Calculated properties

RPBE gives the Σ9(771)/(-5-57)[1-10] asymmetric tilt grain boundary of fcc copper (remark: not checked against measurements; a lower structure may exist; may depend on the cell's size) a work of separation of 1.90 J/m².

GGA-PBEsol predicts that an interlayer of nitrogen (3.3 atoms/nm²) sandwiched between the Al-terminated and Al2-terminated (110) surfaces of θ-phase CuAl2 (listed from the bottom up, close-packed rows parallel) (remark: the same calculation in r2SCAN missed its lab check; an idealized interface) has a work of separation (at the weakest cut) of 2.58 J/m².

r²SCAN predicts that the Σ31 (7-32)[11-2] symmetric tilt grain boundary in bcc Mo (remark: not checked against measurements) has a work of separation of 4.54 J/m².

GGA-PBEsol predicts that the Σ73 (11 5 0)[001] symmetric tilt grain boundary in bcc W (remark: not checked against measurements) has a work of separation of 5.24 J/m².

RPBE gives the asymmetric Σ3 [1-10] tilt boundary in NaCl-type TiN with (77-5) of one grain facing (-1 -1 11) of the other (remark: not checked against measurements) a work of separation of 1.93 J/m².

RPBE predicts that the Σ59 (553)[1-10] symmetric tilt grain boundary in CsCl-type RhAl (remark: not checked against measurements) has a work of separation of 2.56 J/m².

GGA-PBEsol predicts that the Σ29 (423)[11-2] symmetric tilt grain boundary in diamond-cubic Si (remark: not checked against measurements) has a work of separation of 2.40 J/m².

r²SCAN gives the Σ25 [11-2](534) symmetrical tilt grain boundary in face-centered cubic rhodium (remark: not checked against measurements) a work of separation of 3.72 J/m².